Computed values

At the DFT-r2SCAN level, an ordered alloy formed by replacing 1 out of every 8 N atoms with C in AlN in P6<sub>3</sub>mc, hexagonal (wurtzite, neutral Al<sub>8</sub>N<sub>7</sub>C cell (Cm), pulled along [0001] with lateral and shear stresses relaxed to zero) (remark: not checked against measurements; the structure may change to another form before the highest stress; the cell distorts with no load, and only one orientation of that was followed; earlier instabilities weren't tested) shows an engineering tensile strain at the peak stress of 15.9 % and a change in the ideal tensile strength from the pure host's of -5.8 %.